{"formula": "CaBiSe2Br", "sg": "C2/m", "case": "biaxially strained by -0.75% in the (001) plane", "xc": "N12", "directionally averaged hole effective mass (harmonic mean) [m_e]": 1.847}
{"formula": "Mg4Zn3O7", "sg": "R3m", "case": "biaxially strained by -3% in the (11-20) plane", "xc": "r2SCAN", "directionally averaged hole effective mass (harmonic mean) [m_e]": 1.263, "strain energy per atom [meV/atom]": 21.29, "average of the two in-plane principal stresses (tension taken as positive) [GPa]": -12.31}
{"formula": "Bi2GaS4Cl", "sg": "C2/m", "case": "at 1.5 GPa", "xc": "mBEEF", "directionally averaged hole effective mass (harmonic mean) [m_e]": 0.762}
{"formula": "bismuth orthoniobate (BiNbO4)", "sg": "Cmc2_1", "case": "biaxially strained by +1.5% in the (001) plane, cell otherwise fixed", "xc": "r2SCAN", "directionally averaged hole effective mass (harmonic mean) [m_e]": 1.445, "strain energy per atom [meV/atom]": 4.836, "average of the two in-plane principal stresses (tension taken as positive) [GPa]": 4.101}
{"formula": "KLaZr2O6", "sg": "Amm2", "xc": "PBEsol", "directionally averaged hole effective mass (harmonic mean) [m_e]": 1.386}
{"formula": "K2CaBr4", "sg": "I4/mmm", "xc": "LAK", "directionally averaged hole effective mass (harmonic mean) [m_e]": 1.857}
{"formula": "CaSnO3", "sg": "R-3", "case": "-1.5% biaxial strain in the (0001) plane", "xc": "PBEsol+D3(BJ)", "remark": "doubtful", "directionally averaged hole effective mass (harmonic mean) [m_e]": 2.458}
{"formula": "C6H11AuCl2S3", "sg": "P212121", "xc": "r2SCAN+D3(BJ)", "remark": "doubtful: the cell isn't fully relaxed", "directionally averaged hole effective mass (harmonic mean) [m_e]": 4.833}
{"formula": "CsRbI2O6", "sg": "Pm", "xc": "r2SCAN", "directionally averaged hole effective mass (harmonic mean) [m_e]": 0.859, "median energy of optical transitions [eV]": 8.322}
{"formula": "cubic strontium titanium trioxide", "sg": "Pm-3m", "xc": "r2SCAN", "remark": "doubtful", "directionally averaged hole effective mass (harmonic mean) [m_e]": 1.151}
{"formula": "MgVS2", "sg": "C2/m", "xc": "r2SCAN", "directionally averaged hole effective mass (harmonic mean) [m_e]": 1.360, "Hill shear modulus [GPa]": 58.35, "VRH Young's modulus [GPa]": 143.4, "maximum zone-centre phonon frequency ω_max of the modelled cell [1/cm]": 318.0, "largest single-site spin moment (m_max) [μ_B]": 2.542, "ν (Hill average)": 0.229}
{"formula": "BaSr2CaS4", "sg": "Cmmm", "case": "-2% biaxial strain in the (001) plane", "xc": "TPSS", "directionally averaged hole effective mass (harmonic mean) [m_e]": 0.548}
{"formula": "Ge4Se3Te", "sg": "Pm", "case": "+0.8% uniaxial strain along [010]", "xc": "rev-vdW-DF2", "directionally averaged hole effective mass (harmonic mean) [m_e]": 0.346, "strain energy per atom [meV/atom]": 0.241, "uniaxial stress (+ tensile, − compressive) [GPa]": 0.371}
{"formula": "K2MgZrSe3S", "sg": "P1", "xc": "PBEsol", "directionally averaged hole effective mass (harmonic mean) [m_e]": 0.565, "energy relative to the Pm ordering [meV/atom]": 4.392}
{"formula": "HfAl2F8", "sg": "C2/m", "xc": "GLLB-SC", "remark": "doubtful", "directionally averaged hole effective mass (harmonic mean) [m_e]": 3.041}
{"formula": "MgHg2Zn3Te6", "sg": "Pmm2", "xc": "GLLB-SC", "directionally averaged hole effective mass (harmonic mean) [m_e]": 0.198}
{"formula": "AlGaTe2", "sg": "Cm", "xc": "vdW-DF2", "directionally averaged hole effective mass (harmonic mean) [m_e]": 0.299}
{"formula": "sodium aluminum dioxide (NaAlO2)", "sg": "P6_3/mmc", "case": "in the unit cell of AgAlO2", "xc": "MS-PBEl", "remark": "doubtful", "directionally averaged hole effective mass (harmonic mean) [m_e]": 1.081}
{"formula": "TiZrO4", "sg": "C2/m", "xc": "r2SCAN", "directionally averaged hole effective mass (harmonic mean) [m_e]": 2.684, "median energy of optical transitions [eV]": 7.363}
{"formula": "C14H12F4Br2N2", "sg": "P2_1/c", "xc": "LDA", "remark": "doubtful", "directionally averaged hole effective mass (harmonic mean) [m_e]": 3.297}
{"formula": "CsSbTe2", "sg": "R3m", "xc": "PBEsol", "remark": "doubtful", "directionally averaged hole effective mass (harmonic mean) [m_e]": 1.367}
{"formula": "Ba2Na4Sn2SeS5Te2", "sg": "Cm", "xc": "vdW-DF", "directionally averaged hole effective mass (harmonic mean) [m_e]": 1.304}
{"formula": "Al3In2P2Sb3", "sg": "Cm", "xc": "r2SCAN", "directionally averaged hole effective mass (harmonic mean) [m_e]": 0.191}
{"formula": "Li3Y3Pd2PtSi3", "sg": "Cc", "xc": "PBEsol", "directionally averaged hole effective mass (harmonic mean) [m_e]": 0.291, "energy relative to the Imm2 ordering [meV/atom]": 0.010}